Q: What does G0W0@ωB97X-D3(BJ)//ωB97X-D3(BJ) give for gaseous BCl2(acac) (name: (acetylacetonato)dichloroborane)?
A: The binding energy of occupied level 13 (counted from the highest, with levels of like energy grouped) is 16.7 eV, the binding energy of occupied level 14 (counted from the highest, with levels of like energy grouped) is 17.8 eV and the binding energy of occupied level 15 (counted from the highest, with levels of like energy grouped) is 18.7 eV.

Task: estimate the G0W0@ωB97X-D3(BJ)//ωB97X-D3(BJ) result for gaseous C5Me5H (name: pentamethylcyclopentadiene).
Answer: binding energy of occupied level 13 (counted from the highest, with levels of like energy grouped) 15.6 eV, binding energy of occupied level 14 (counted from the highest, with levels of like energy grouped) 16.5 eV, binding energy of occupied level 15 (counted from the highest, with levels of like energy grouped) 17.1 eV, binding energy of occupied level 16 (counted from the highest, with levels of like energy grouped) 19.8 eV and binding energy of occupied level 17 (counted from the highest, with levels of like energy grouped) 20.0 eV

Task: estimate the G0W0@ωB97X-D3(BJ)//ωB97X-D3(BJ) result for gaseous Hf(NMe2)2(OH) (name: bis(dimethylamido)(hydroxo)hafnium) (remark: not checked against measurements).
Answer: binding energy of occupied level 13 (counted from the highest, with levels of like energy grouped) 15.4 eV, binding energy of occupied level 14 (counted from the highest, with levels of like energy grouped) 15.8 eV, binding energy of occupied level 15 (counted from the highest, with levels of like energy grouped) 16.5 eV, binding energy of occupied level 16 (counted from the highest, with levels of like energy grouped) 19.8 eV, binding energy of occupied level 17 (counted from the highest, with levels of like energy grouped) 22.7 eV and binding energy of occupied level 18 (counted from the highest, with levels of like energy grouped) 27.0 eV

Task: estimate the G0W0@ωB97X-D3(BJ)//ωB97X-D3(BJ) result for gaseous PdH(hfac) (name: (hexafluoroacetylacetonato)hydridopalladium) (remark: not checked against measurements).
Answer: binding energy of occupied level 13 (counted from the highest, with levels of like energy grouped) 16.0 eV, binding energy of occupied level 14 (counted from the highest, with levels of like energy grouped) 16.6 eV, binding energy of occupied level 15 (counted from the highest, with levels of like energy grouped) 17.0 eV, binding energy of occupied level 16 (counted from the highest, with levels of like energy grouped) 17.1 eV, binding energy of occupied level 17 (counted from the highest, with levels of like energy grouped) 17.5 eV and binding energy of occupied level 18 (counted from the highest, with levels of like energy grouped) 18.5 eV

Q: What does G0W0@ωB97X-D3(BJ)//ωB97X-D3(BJ) give for gaseous tBuNHNH2 (name: tert-butylhydrazine)?
A: The binding energy of occupied level 13 (counted from the highest, with levels of like energy grouped) is 18.3 eV.

Q: What does G0W0@ωB97X-D3(BJ)//ωB97X-D3(BJ) give for gaseous GaCl(NMe2) (name: chloro(dimethylamido)gallium) (remark: not checked against measurements)?
A: The binding energy of occupied level 13 (counted from the highest, with levels of like energy grouped) is 16.5 eV, the binding energy of occupied level 14 (counted from the highest, with levels of like energy grouped) is 20.4 eV, the binding energy of occupied level 15 (counted from the highest, with levels of like energy grouped) is 23.1 eV, the binding energy of occupied level 16 (counted from the highest, with levels of like energy grouped) is 24.3 eV, the binding energy of occupied level 17 (counted from the highest, with levels of like energy grouped) is 24.5 eV and the binding energy of occupied level 18 (counted from the highest, with levels of like energy grouped) is 26.6 eV.

Q: What does G0W0@ωB97X-D3(BJ)//ωB97X-D3(BJ) give for gaseous CoCl2(NCMe) (name: (acetonitrile)dichlorocobalt) (remark: not checked against measurements)?
A: The binding energy of occupied level 13 (counted from the highest, with levels of like energy grouped) is 14.0 eV, the binding energy of occupied level 14 (counted from the highest, with levels of like energy grouped) is 14.1 eV, the binding energy of occupied level 15 (counted from the highest, with levels of like energy grouped) is 14.3 eV, the binding energy of occupied level 16 (counted from the highest, with levels of like energy grouped) is 14.4 eV, the binding energy of occupied level 17 (counted from the highest, with levels of like energy grouped) is 14.4 eV and the binding energy of occupied level 18 (counted from the highest, with levels of like energy grouped) is 14.6 eV.

Task: estimate the G0W0@ωB97X-D3(BJ)//ωB97X-D3(BJ) result for gaseous Si(NMe2)(OEt) (name: (dimethylamido)(ethoxo)silicon).
Answer: binding energy of occupied level 13 (counted from the highest, with levels of like energy grouped) 16.4 eV and binding energy of occupied level 14 (counted from the highest, with levels of like energy grouped) 17.4 eV

Q: What does G0W0@ωB97X-D3(BJ)//ωB97X-D3(BJ) give for gaseous iPr-fmd (name: the neutral radical of the N,N'-diisopropylformamidinato ligand) (remark: not checked against measurements)?
A: The binding energy of occupied level 13 (counted from the highest, with levels of like energy grouped) is 14.5 eV, the binding energy of occupied level 14 (counted from the highest, with levels of like energy grouped) is 14.9 eV, the binding energy of occupied level 15 (counted from the highest, with levels of like energy grouped) is 15.2 eV, the binding energy of occupied level 16 (counted from the highest, with levels of like energy grouped) is 15.4 eV, the binding energy of occupied level 17 (counted from the highest, with levels of like energy grouped) is 16.6 eV and the binding energy of occupied level 18 (counted from the highest, with levels of like energy grouped) is 16.8 eV.

Q: What does G0W0@ωB97X-D3(BJ)//ωB97X-D3(BJ) give for gaseous Cr(CO)4(SMe2) (name: tetracarbonyl(dimethyl sulfide)chromium) (remark: not checked against measurements)?
A: The binding energy of occupied level 13 (counted from the highest, with levels of like energy grouped) is 15.4 eV, the binding energy of occupied level 14 (counted from the highest, with levels of like energy grouped) is 15.7 eV, the binding energy of occupied level 15 (counted from the highest, with levels of like energy grouped) is 15.7 eV, the binding energy of occupied level 16 (counted from the highest, with levels of like energy grouped) is 16.2 eV, the binding energy of occupied level 17 (counted from the highest, with levels of like energy grouped) is 16.4 eV and the binding energy of occupied level 18 (counted from the highest, with levels of like energy grouped) is 17.9 eV.

Q: What does G0W0@ωB97X-D3(BJ)//ωB97X-D3(BJ) give for gaseous Fe(allyl) (name: (allyl)iron) (remark: not checked against measurements; a ground state's spin is unsure)?
A: The binding energy of occupied level 13 (counted from the highest, with levels of like energy grouped) is 13.6 eV, the binding energy of occupied level 14 (counted from the highest, with levels of like energy grouped) is 13.6 eV, the binding energy of occupied level 15 (counted from the highest, with levels of like energy grouped) is 13.8 eV, the binding energy of occupied level 16 (counted from the highest, with levels of like energy grouped) is 14.9 eV, the binding energy of occupied level 17 (counted from the highest, with levels of like energy grouped) is 15.0 eV and the binding energy of occupied level 18 (counted from the highest, with levels of like energy grouped) is 16.5 eV.

Task: estimate the G0W0@ωB97X-D3(BJ)//ωB97X-D3(BJ) result for gaseous SnBrI2 (name: bromodiiodotin) (remark: not checked against measurements).
Answer: binding energy of occupied level 13 (counted from the highest, with levels of like energy grouped) 12.4 eV, binding energy of occupied level 14 (counted from the highest, with levels of like energy grouped) 15.5 eV, binding energy of occupied level 15 (counted from the highest, with levels of like energy grouped) 16.0 eV, binding energy of occupied level 16 (counted from the highest, with levels of like energy grouped) 21.3 eV, binding energy of occupied level 17 (counted from the highest, with levels of like energy grouped) 21.7 eV and binding energy of occupied level 18 (counted from the highest, with levels of like energy grouped) 24.0 eV